Calculated properties

Crystal & Case & Theory & Remark & Si 2p3/2 core-level binding energy (CLBE, from the surface's pre-adsorption vacuum level, aligned to one measured peak) [eV] & Si 2p3/2 core-level shift with respect to the substrate line [eV] \\
\hline
clean β-Si$_3$N$_4$(0001) surface & surface Si atom (bonded to 3 N, and to N of the adsorbate; 0.3 Å below the adsorbate-free surface's top heavy atom; one of 3 alike) beside intact adsorbed W(NtBu)2(NMe2)2, surface concentration Γ = 0.67 nm⁻² & HSE06 ΔSCF on r²SCAN+rVV10 geometries & its lab check passed, but had no case like this; the surface is metastable, as it has a lower form; partly dissociated, with a bond stretched by over 18% & 106.99 & 0.18 \\